Formula & Space group & Functional & Absorption cross section per unit volume of a small sphere in water from 400 to 700 nm [μm²/μm³] & Absorption cross section per unit volume of a small sphere in water from 700 to 1350 nm [μm²/μm³] \\
\hline
TiAgB & R3m & r2SCAN & 20 & 3.7 \\
CaNiCu & Cm & r2SCAN & 20 & 6.1 \\